{"formula": "Mn2GaO6", "sg": "#58", "xc": "DFT-r2SCAN", "remark": "the magnetic order is undecided", "net spin moment [Bohr magnetons per atom]": 0.00}
{"formula": "KCu2BS3", "sg": "#62", "case": "(001) surface plane", "xc": "r²SCAN+rVV10", "surface energy σ [J/m^2]": 0.40}
{"formula": "monoclinic In2Ge2O7", "case": "(110) surface plane", "xc": "r²SCAN+rVV10", "surface energy σ [J/m^2]": 1.14}
{"formula": "CsNaCdTe2", "sg": "#66", "xc": "r²SCAN+rVV10", "average volume per atom [Å^3/atom]": 36.6}
{"formula": "PtTlPb", "sg": "#129", "xc": "r²SCAN+rVV10", "net spin moment [Bohr magnetons per atom]": 0.00}
{"formula": "CaPdInPb", "sg": "#36", "xc": "DFT-r2SCAN", "average volume per atom [Å^3/atom]": 23.9}
{"formula": "La3CrRu9Rh2As36", "sg": "#147", "xc": "DFT-r2SCAN", "average volume per atom [Å^3/atom]": 18.4}
{"formula": "Sb3AsS4Br4", "sg": "#1", "case": "(10-1) surface plane", "xc": "r²SCAN+rVV10", "surface energy σ [J/m^2]": 0.20}
{"formula": "Ti2GeSeS4", "sg": "P21/m", "case": "(101) surface", "xc": "DFT-r2SCAN", "surface energy σ [J/m^2]": 0.08}
{"formula": "KAuO", "sg": "#139", "xc": "DFT-HSE06", "theoretical bandgap [eV]": 2.77}
{"formula": "Mg2CdS3", "sg": "#156", "case": "(11-20) surface plane", "xc": "DFT-r2SCAN", "surface energy σ [J/m^2]": 0.69}
{"formula": "Ba2BiAlO6", "sg": "#186", "xc": "DFT-r2SCAN", "formation energy per atom [eV/atom]": -2.44}
{"formula": "Ti3Cu2O", "sg": "#213", "case": "(110) surface plane", "xc": "DFT-r2SCAN", "surface energy σ [J/m^2]": 2.01}
{"formula": "Cs8(NO2)(N3)7", "sg": "P42cm", "case": "(111) surface", "xc": "DFT-r2SCAN", "surface energy σ [J/m^2]": 0.15}
{"formula": "ZrVGe", "sg": "#129", "xc": "DFT-r2SCAN", "maximum local magnetic moment [μB]": 0.94, "spontaneous magnetization [T]": 0.00, "unsigned degree of spin polarisation at EF [%]": 0.00, "E(lowest non-FM order) − E(FM) [meV per magnetic atom]": -12}
{"formula": "MgSnBi2", "sg": "#122", "case": "neutral Vac_Mg", "xc": "r²SCAN+rVV10", "vacancy-induced change in total magnetic moment [μB]": 0.00}